cubic CoSi2 [Fm-3m], freestanding 1.77 nm thick membrane with (100) surface orientation, made, 13-atomic-layer slab, Si termination on both surfaces, 300 K, current ∥ [001] by PBEsol on rescaled r2SCAN geometries (remark: not checked against measurements) => Sharvin conductance per unit width with EF shifted by -0.2 eV 19.7 G₀/nm, Sharvin conductance per unit width with EF shifted by -0.1 eV 20.2 G₀/nm, Sharvin conductance per unit width with EF shifted by +0.1 eV 18.6 G₀/nm, Sharvin conductance per unit width with EF shifted by +0.2 eV 17.5 G₀/nm